trigonal NiMnS$_2$ [P3m1] | r²SCAN | max. atomic moment: 4.15 Bohr magnetons | μ_0M_s: 0.55 T
V$_2$CAs MAX phase | r²SCAN | volume per atom: 11.8 Å³/atom